Computed values

a-SiO2 with an OH site density of 4.1 sites/nm², reaction O-H* + Hf(NEtMe)4 → O-Hf(NEtMe)3* + HNEtMe (Hf(NEtMe)4 = tetrakis(ethylmethylamido)hafnium) at a full inhibitor layer of bis(dimethylamino)dimethylsilane (bound by SiMe2(NMe2)2 + H* → SiC4H12N* + C2H7N; 2.1 per nm²), less one molecule per cell,, 10 Pa gas pressure, 1.45 nm² cell; transition-state theory on ωB97M-V//r2SCAN+rVV10 (remark: not checked against measurements; one patch of a glass that a learned potential made; the reference layer relaxed to a lower form; the slab has a lower form; with estimated vibrations); log10 of net reaction events per site per second at 150 °C, disregarding competing reactions 4.0; log10 of net reaction events per site per second at 250 °C, disregarding competing reactions 3.2; log10 of net reaction events per site per second at 350 °C, disregarding competing reactions 2.2
amorphous In2O3, O atom (bonded to 4 In; 2.83 Å from the defect) at an O vacancy (charge +2; the missing O was bonded to 4 In; nearest metals In at 2.1 Å, In at 2.2 Å, In at 2.9 Å, In at 3.0 Å and In at 3.9 Å); HSE06 on r2SCAN geometries (remark: such values missed their lab check; a learned potential made the glass); ¹⁷O C_Q -2.71 MHz